Computed values

Compound, Symmetry, Case, Functional, Remark, Result
Ca2Nb2SnGe, Cmcm, -, PET-MAD-S 1.6 (machine-learned potential), -, enthalpy of formation -0.4 eV per atom
BaBi2O6, P-31m, "(10-11) surface, 14.8 Å film", PBEsol, -, EA 5.6 eV
Cu4Ag5, P-3m1, "N_i^{0} center, 36-site supercell", PBEsol, -, density of states within about 0.4 eV of the Fermi energy 0.283 states/eV per atom
Pt5Fe2Ge, Pbam, "Al_Ge center, 1 out of 4", r2SCAN, -, density of states within about 0.4 eV of the Fermi energy 0.701 states/eV per atom; total spin moment m_s of the cell 0.000 μ_B; largest atomic spin magnetic moment 3.366 μ_B
MnY4Ge8, Pmm2, "Mn_Ge^{0} center (site 2 of 8), 26-atom cell, chemical potentials of the pure elements", PET-OMat-S (machine-learned potential), -, E_f 1.3 eV
Cu8BaP4 (100), P-1, film 5.0 angstroms in thickness, r2SCAN, -, surface energy per unit area 1.1 J/m2
K2P3, Fddd, "V_P^{0} center (site 1 of 2), 40-site supercell", PBEsol, -, total spin moment m_s of the cell 1 μ_B; largest atomic spin magnetic moment 0.149 μ_B
Mo2CaGe2C, P4/mmm, "Ca_Mo^{0} center, 24-atom cell, chemical potentials of the pure elements", PET-OMat-S (machine-learned potential), -, E_f 1.9 eV
CoRuMgSi (110), F-43m, film 10.3 angstroms in thickness, HSE06, doubtful: it includes the strain energy of another functional's geometry, surface energy per unit area 2.0 J/m2
Sc6AsS5, C2/m, -, PBEsol, -, enthalpy of formation -1.9 eV per atom
V2TiO5, Cmcm, "(001) surface, 14.6 Å film", PBEsol, -, surface energy per unit area 1.2 J/m2
GaCuMg2Se4, I-42m, "I_Se center, 1 out of 20", HSE06, -, calculated width of the largest electronic gap close to E_F 1.483 eV; calculated E_LUMO − E_HOMO 0.278 eV; total spin moment m_s of the cell 1 μ_B; largest atomic spin magnetic moment 0.258 μ_B